Simulation summary

compound & symmetry & system & observed & functional & remark & calculated band-gap energy [eV] \\
\hline
SrPbMo$_2$O$_8$ & I-4, No. 82 & uniaxial strain ε = -0.8% along [001] & - & RS-DDH & - & 5.0 \\
CB$_4$Cl$_6$O & R3m, No. 160 & - & - & DD-r²SCANH & - & 7.6 \\
TaFe$_3$ & Pm-3m, No. 221 & - & - & DFT-PBEsol & - & 0.0 \\
NbNi$_2$Cu$_3$Al$_2$ & P3m1, No. 156 & - & - & MS-B86bl & - & 0.0 \\
Pt$_4$GeTe$_5$ & R-3m, No. 166 & -2.4% (11-20) biaxial strain & - & hybrid DFT (HSE06) & - & 0.0 \\
Tl$_2$NaSbO$_4$ & I-4, No. 82 & - & - & hybrid DFT (HSE06) & - & 3.2 \\
LiAg2PSe4 & I-4 & - & - & GW (G0W0 from r²SCAN) & - & 2.0 \\
TiMnCrO$_6$ & P312, No. 149 & +1.2% [0001]/[1-100] shear strain & - & hybrid DFT (HSE06) & not the ground state & 1.7 \\
C$_4$H$_7$BrINS$_2$ & Cc, No. 9 & -4.5% axial strain along [100] at fixed cross-section & - & M08-HX & - & 6.0 \\
MgTe & Fm-3m & +1% uniaxial strain along [001], other dimensions held & unstrained MgTe (phase not stated): band gap 3.49 eV & hybrid DFT (HSE06) & - & 1.0 \\
Sc$_5$BiSe$_4$ & Immm, No. 71 & +0.5% (001) biaxial strain & - & DFT (r2SCAN) & - & 0.0 \\
Re3S4Te2 & P3m1 & - & - & r²SCAN+rVV10 & - & 0.0 \\
Nb$_2$Ni & I4/mcm, No. 140 & - & - & DFT (r2SCAN) & - & 0.0 \\
SrCaAg$_2$AsP & P-3m1, No. 164 & ε$_{biax}$ = +3% in the (0001) plane, all other strains zero & - & N12 & - & 0.0 \\
TiNi5 & Cmmm & - & - & DFT-PBEsol & - & 0.0 \\
SmAuO$_2$ & R-3m, No. 166 & - & - & PBEsol+SOC & - & 0.0 \\
Li$_4$Zn$_3$ & R-3m, No. 166 & initial structure: R-3m & - & WC & - & 0.0 \\
ZrCoSi & Pnma, No. 62 & +1.2% (010) biaxial strain & - & hybrid DFT (HSE06) & - & 0.0 \\
Li$_3$PSe$_4$ & Pmn2$_1$, No. 31 & -1.6% (010) biaxial strain & - & DFT (LDA) & - & 1.8 \\
Rb$_2$BaCd$_2$Se$_4$ & C2/m, No. 12 & - & - & hybrid DFT (HSE06) & - & 2.2 \\
Mg$_3$Hg$_3$Se$_5$Te & C2/m, No. 12 & - & - & hybrid DFT (HSE06) & - & 0.0 \\
K$_2$TeBrCl$_5$ & I4mm, No. 107 & uniaxial strain ε = +1.2% along [100] & - & hybrid DFT (HSE06) & doubtful: this method may have relaxed the cell to another structure than the given one & 3.2 \\
LiIn$_5$S$_4$Se$_4$ & P-42m, No. 111 & uniaxial strain ε = +2% along [110] & - & DD-RSH-CAM & - & 2.3 \\
BaIrSnO6 & P312 & - & - & optB88-vdW & - & 0.0 \\